First-principles data

LaCoC [P2₁/c, #14] by PET-OMat-S (machine-learned potential) => modulus of rigidity (Hill average) 40.92 GPa, Hill Young's modulus EH 109.4 GPa, Poisson's ratio from the Hill-averaged bulk and shear moduli 0.337, longitudinal wave speed cL in a polycrystal 4.721 km s⁻¹, polycrystalline transverse sound velocity 2.344 km s⁻¹, elastic-constant Debye temperature TD 313.5 K
Sn₂Ge₂Si₉C [Cm, #8] by r2SCAN => modulus of rigidity (Hill average) 58.47 GPa, Hill Young's modulus EH 142.6 GPa, formation energy referenced to the Cm phases of Ge₄Si₉C and Sn₄Si₉C 7.642 meV atom⁻¹, Poisson's ratio from the Hill-averaged bulk and shear moduli 0.220, longitudinal wave speed cL in a polycrystal 6.569 km s⁻¹, polycrystalline transverse sound velocity 3.937 km s⁻¹
CsTlSe₂ [I4/mcm, #140] by LDA => modulus of rigidity (Hill average) 12.66 GPa, Hill Young's modulus EH 32.43 GPa, c11 41.91 GPa, c12 13.42 GPa, c13 12.10 GPa, c33 67.24 GPa
RbAgO₂ [Pmmm, #47] by r2SCAN => modulus of rigidity (Hill average) 23.80 GPa, Hill Young's modulus EH 61.73 GPa, Poisson's ratio from the Hill-averaged bulk and shear moduli 0.297, longitudinal wave speed cL in a polycrystal 3.906 km s⁻¹, polycrystalline transverse sound velocity 2.100 km s⁻¹, elastic-constant Debye temperature TD 269.7 K
Pb₂GeBr₆ [P3̄1m, #162] by rev-vdW-DF2 => modulus of rigidity (Hill average) 7.39 GPa, Hill Young's modulus EH 19.24 GPa, c11 34.73 GPa, c12 12.34 GPa, c13 10.09 GPa, c33 19.03 GPa
ordered NbMo₃.₅W₂.₅ [Pm, #6] by PET-MAD-S 1.6 (machine-learned potential) => modulus of rigidity (Hill average) 93.78 GPa, Hill Young's modulus EH 242.4 GPa, maximum phonon frequency at Γ (simulation cell) 226.6 cm⁻¹, formation energy referenced to the R3̄m phases of NbMo₆ and NbW₆ 3.889 meV atom⁻¹, Poisson's ratio from the Hill-averaged bulk and shear moduli 0.292, longitudinal wave speed cL in a polycrystal 4.944 km s⁻¹
Fe2Ni3 [C2/m] by MEAM (force field) => modulus of rigidity (Hill average) 75.91 GPa, Hill Young's modulus EH 199.2 GPa, Poisson's ratio from the Hill-averaged bulk and shear moduli 0.312, longitudinal wave speed cL in a polycrystal 5.758 km s⁻¹, polycrystalline transverse sound velocity 3.011 km s⁻¹, elastic-constant Debye temperature TD 445.4 K
WTiSi₂C₄ [P3m1, #156] by PET-MAD-S 1.6 (machine-learned potential) (remark: doubtful: the cell is unstable against strain in DFT) => modulus of rigidity (Hill average) 101.9 GPa, Hill Young's modulus EH 260.6 GPa, c11 339.8 GPa, c12 101.8 GPa, c13 116.9 GPa, c33 427.4 GPa
Ti4RuAlN2 [P-6m2] by PET-OMAD-S (machine-learned potential) => modulus of rigidity (Hill average) 69.87 GPa, Hill Young's modulus EH 185.8 GPa, c11 326.2 GPa, c12 108.2 GPa, c13 108.9 GPa, c33 332.3 GPa
La₂CoSi₂ [C2/m, #12] by PET-OMat-S (machine-learned potential) => modulus of rigidity (Hill average) 31.40 GPa, Hill Young's modulus EH 82.86 GPa, maximum phonon frequency at Γ (simulation cell) 371.9 cm⁻¹, Poisson's ratio from the Hill-averaged bulk and shear moduli 0.319, longitudinal wave speed cL in a polycrystal 4.490 km s⁻¹, polycrystalline transverse sound velocity 2.313 km s⁻¹
TaWGe2Si2 [P4/mmm] by SevenNet-l3i5 (machine-learned potential) => modulus of rigidity (Hill average) 86.22 GPa, Hill Young's modulus EH 224.5 GPa, c11 264.9 GPa, c12 166.1 GPa, c13 107.9 GPa, c33 414.6 GPa
Cd₃Se₂S [F222, #22] by PET-OMat-S (machine-learned potential) => modulus of rigidity (Hill average) 15.94 GPa, Hill Young's modulus EH 42.97 GPa, Poisson's ratio from the Hill-averaged bulk and shear moduli 0.348, longitudinal wave speed cL in a polycrystal 3.658 km s⁻¹, polycrystalline transverse sound velocity 1.768 km s⁻¹, elastic-constant Debye temperature TD 193.4 K
Au2Cu3InSn6 [P-3m1] by PET-OMat-S (machine-learned potential) => modulus of rigidity (Hill average) 18.13 GPa, Hill Young's modulus EH 49.82 GPa, c11 87.04 GPa, c12 55.52 GPa, c13 53.69 GPa, c33 92.61 GPa
La₂Sc₂BiSb [I4mm, #107] by SevenNet-0 (machine-learned potential) => modulus of rigidity (Hill average) 14.71 GPa, Hill Young's modulus EH 40.61 GPa, c11 68.17 GPa, c12 53.67 GPa, c13 46.82 GPa, c33 78.71 GPa
Y₄ScCu₅ [P4/mmm, #123] by MACE-MPA-0 (machine-learned potential) => modulus of rigidity (Hill average) 37.00 GPa, Hill Young's modulus EH 95.00 GPa, c11 107.1 GPa, c12 53.46 GPa, c13 52.11 GPa, c33 132.4 GPa
Ta₅RhPt₄ [P4/mmm, #123] by MACE-MPA-0 (machine-learned potential) => modulus of rigidity (Hill average) 101.6 GPa, Hill Young's modulus EH 269.6 GPa, c11 400.1 GPa, c12 175.0 GPa, c13 183.9 GPa, c33 464.6 GPa